Computed values

Rb4Fe2O5 (C2/c), temperature: 300 K by r2SCAN+U → median free path (heat carriers) 5.2 nm, median speed (heat carriers) 1.9 km/s, median lifetime (heat carriers) 2.8 ps